Computed values

NiRh$_{2}$Ga$_{3}$ (space group #123) by DFT-r2SCAN → shear modulus 59 GPa, Young's modulus 161 GPa
ZnGeAsP (space group #9), temperature: 300, bands: hse06, carriers: holes, doping: 19 by r2SCAN's bands fitted to HSE06's (with spin-orbit coupling) → band gap of the bands used, in HSE06 with spin-orbit coupling 1.57 eV
Pr$_{3}$BiTe$_{2}$ (space group #65) by r2SCAN+rVV10, with independent particles → film's extinction coefficient k at 193 nm 2.14, film's refractive index n at 193 nm 1.65
KLaTiNbO6 (space group F-43m), (100) surface by DFT-r2SCAN → surface energy 1.16 J/m2
Sc$_{4}$O (space group #64) by r2SCAN+rVV10 → width of the hyperbolic range of photon energy 0.00 eV, chroma C* 7, lightness L* 74, redness a* -1, yellowness b* 7, least plasma energy over polarisations 1.77 eV
Li2FeSiO4 (space group Pmn21) by derived from displacements and Berry phases for the dielectric response (r2SCAN+U) → mean frequency of the polar vibrations 337 cm⁻¹
Tm$_{3}$Cu$_{4}$Ge$_{4}$ (space group #71) by isotropic Eliashberg theory in r2SCAN → superconducting temperature by isotropic Eliashberg theory 0.0 K
LaBi$_{7}$Ti$_{6}$O$_{24}$ (space group #1) by DFT-HSE06 → electronic permittivity 5.52, lowest optical vibration at Γ 31 cm⁻¹, highest vibration at Γ, with the longitudinal shift 890 cm⁻¹